Calculated properties

[PET-OMAD-S (machine-learned potential)] ordered AlAs0.5Sb0.5 in P-4m2: formation enthalpy = -0.25 eV/atom
[hybrid DFT (HSE06)] TiHfNbIr intermetallic in F-43m (remark: doubtful: it includes the strain energy of another functional's geometry): formation enthalpy = -0.48 eV/atom
[DFT (r2SCAN)] Cd6Te5Se in Cm: formation enthalpy = -0.59 eV/atom
[DFT (r2SCAN)] TaW5 intermetallic in Cmmm: formation enthalpy = -0.07 eV/atom
[BEEF-vdW] K2InLiTeSe in I212121 (remark: doubtful: it includes the strain energy of another functional's geometry): formation enthalpy = -0.81 eV/atom
[DFT (PBEsol)] YTa2Ru3 intermetallic in P4/mmm: formation enthalpy = -0.37 eV/atom
[rVV10] ordered Hf0.5Ti0.5Se2 in P21 (remark: doubtful: it includes the strain energy of another functional's geometry): formation enthalpy = -1.01 eV/atom
[DFT (PBEsol)] ordered AlP0.5Sb0.5 in Pmn21: formation enthalpy = -0.29 eV/atom